We ran PET-OMat-S (machine-learned potential) on a neutral indium vacancy defect in Ru₂InSn (space group P4/mmm) (32-atom cell, chemical potentials of the pure elements) and found that its ΔE_f is 2.72 eV.

When a neutral Si vacancy in Co3Si (space group Pm-3m) (32-atom cell, Co-rich) is calculated with TM (remark: doubtful: it includes the strain energy of another functional's geometry), the ΔE_f is 2.68 eV.

When a neutral Cl vacancy (site 3 of 3) in RbCrCl3 (space group C2/c) (40-atom cell, from the pure elements) is calculated with LDA (remark: not the ground state; doubtful: it includes the strain energy of another functional's geometry), the ΔE_f is 3.57 eV.

When a neutral lithium vacancy defect (site 4 of 6) in Li₃TaO₄ (trilithium tantalate) (space group P2/c) (48-atom cell, chemical potentials of the pure elements) is calculated with HSE06 (remark: doubtful: it includes the strain energy of another functional's geometry), the ΔE_f is 5.32 eV.

We ran SevenNet-0 (machine-learned potential) on a neutral chlorine vacancy defect (next to 6 Cs) in Cs₃MnCl₅ (space group I4/mcm) (36-atom cell, chemical potentials of the pure elements) and found that its ΔE_f is 1.85 eV.

When neutral interstitial selenium in MgAl₂Se₄ (space group I-4) (56-atom cell, chemical potentials of the pure elements) is calculated with r²SCAN, the ΔE_f is 1.80 eV.

We ran revTPSS on a neutral rhodium antisite on the gallium site in Mg₃RhPd₂Ga₃ (space group P-62m) (27-atom cell, chemical potentials of the pure elements) (remark: doubtful: it includes the strain energy of another functional's geometry) and found that its ΔE_f is 1.08 eV.

When a neutral In-on-Al antisite (5-fold site) in Sc3InAl2N6 (space group Cm) (36-atom cell, from the pure elements) is calculated with SG4, the ΔE_f is 2.89 eV.

We ran SevenNet-0 (machine-learned potential) on a neutral lead vacancy defect (site 1 of 2) in Pb₄SnS₅ (space group C2/m) (30-atom cell, chemical potentials of the pure elements) (remark: doubtful: it includes the strain energy of another functional's geometry) and found that its ΔE_f is 1.25 eV.

We ran MACE-MPA-0 (machine-learned potential) on a neutral zinc antisite on the titanium site (14-fold site) in Ti₄ZnN₂ (space group Cmcm) (42-atom cell, chemical potentials of the pure elements) and found that its ΔE_f is 1.88 eV.

When a neutral Cu-on-Y antisite in Mg3Y3CuSi2 (space group P-62m) (27-atom cell, from the pure elements) is calculated with AM05 (remark: doubtful: it includes the strain energy of another functional's geometry), the ΔE_f is 3.11 eV.

We ran r²SCAN+D3(BJ)-ATM on a neutral indium vacancy defect in Mg₇In (space group Fm-3m) (64-atom supercell, Mg-rich conditions) (remark: doubtful) and found that its ΔE_f is 1.05 eV.